Simulation summary

Formula  Symmetry  Case  Functional  Remark  Result
La4Al2O  I4/mmm  +2.4% shear strain between [110] and [001]  HISS  -  density of electronic states g(E) within roughly 0.2 eV on either side of the Fermi level 0.462 states/eV per atom; strain-induced change in total energy 1.074 meV per atom; τ_shear 0.476 GPa
RuCoIr6  P4/mmm, no. 123  at a pressure of 2.5 GPa  LDA  -  density of electronic states g(E) within roughly 0.2 eV on either side of the Fermi level 1.132 states/eV per atom
ordered Hf0.5Ti0.5Si0.5Ge0.5  P2_1/m, no. 11  under biaxial strain of +2.4% in the (001) plane, other dimensions fixed  r²SCAN  -  density of electronic states g(E) within roughly 0.2 eV on either side of the Fermi level 0.395 states/eV per atom; average in-plane stress (tensile positive) 7.477 GPa
VRhTe  F-43m, no. 216  -  WC  -  density of electronic states g(E) within roughly 0.2 eV on either side of the Fermi level 1.331 states/eV per atom; avg. Fermi velocity vF 1.692 10⁵ m/s; spin polarisation in the vicinity of the Fermi level 99.96 %; maximum local spin moment 1.853 μ_B
Hf2ReRh  P4/mmm  on the lattice of Hf2MnRh  LDA  -  density of electronic states g(E) within roughly 0.2 eV on either side of the Fermi level 0.288 states/eV per atom; avg. Fermi velocity vF 4.741 10⁵ m/s
Sr6Pt2Au  P-31m, no. 162  -  LDA (VWN)  -  density of electronic states g(E) within roughly 0.2 eV on either side of the Fermi level 0.507 states/eV per atom
Ti2Ag  I4/mmm, no. 139  -2.25% axial strain along [001] at fixed cross-section  r²SCAN  -  density of electronic states g(E) within roughly 0.2 eV on either side of the Fermi level 0.515 states/eV per atom; avg. Fermi velocity vF 4.014 10⁵ m/s; strain-induced change in total energy 3.874 meV per atom; uniaxial stress (tension positive) -3.564 GPa
NbWMoSe6  Cm, no. 8  at a pressure of 2 GPa  rVV10  -  density of electronic states g(E) within roughly 0.2 eV on either side of the Fermi level 0.435 states/eV per atom
CaPtGa6  P4/mmm, no. 123  -  LDA  -  density of electronic states g(E) within roughly 0.2 eV on either side of the Fermi level 0.316 states/eV per atom
sulphur (S)  P4_12_12, no. 92  at a pressure of 4 GPa  optB88-vdW  doubtful  density of electronic states g(E) within roughly 0.2 eV on either side of the Fermi level 0.489 states/eV per atom
SrMgPd2Zn  I-4m2, no. 119  -  GGA-PBEsol  -  density of electronic states g(E) within roughly 0.2 eV on either side of the Fermi level 0.365 states/eV per atom; Voigt–Reuss–Hill shear modulus 26.71 GPa; polycrystalline Young's modulus (Hill) 71.62 GPa; single-crystal elastic constant C11 101.1 GPa; single-crystal elastic constant C12 48.12 GPa; single-crystal elastic constant C13 68.23 GPa
TaTcIrAl  P4_2/mmc, no. 131  -  mBEEF  -  density of electronic states g(E) within roughly 0.2 eV on either side of the Fermi level 0.115 states/eV per atom